We ran HSE06 hybrid DFT on oxygen at an interstitial site neighboring nitrogen at an interstitial site in Si (elemental silicon) (lowest-energy structure taken separately for each charge) (remark: a charge isn't stable at this strain) and found that its ε(+1/-1) − E_VBM at -2% (001) biaxial strain, lowest-energy orientation is 0.941 eV and its ε(+1/-1) − E_VBM at +2% (001) biaxial strain, lowest-energy orientation is 0.890 eV.
We ran HSE06 hybrid DFT on a phosphorus-site vacancy in GaP (gallium monophosphide) (lowest-energy structure taken separately for each charge) (remark: a charge isn't stable at this strain; not checked against measurements) and found that its ε(+3/+1) − E_VBM at -2% (001) biaxial strain, lowest-energy orientation is -0.073 eV.
When an arsenic-site vacancy neighboring arsenic-site carbon in AlAs (aluminium arsenide) (lowest-energy structure taken separately for each charge) is calculated with HSE06 hybrid DFT (remark: the pair may not be bound; it may have changed its form; not checked against measurements), the ε(0/-2) − E_VBM at -2% (001) biaxial strain, lowest-energy orientation is 1.414 eV and the CTL (0/-2) from the valence band edge at -1% strain, [110] uniaxial loading, most favourable orientation is 1.592 eV.
When a boron-site vacancy neighboring nitrogen-site carbon in BN (boron nitride) in F-43m, No. 216 (lowest-energy structure taken separately for each charge) is calculated with HSE06 hybrid DFT (remark: it may have changed its form; not checked against measurements), the ε(-1/-2) − E_VBM at -2% (001) biaxial strain, lowest-energy orientation is 2.766 eV.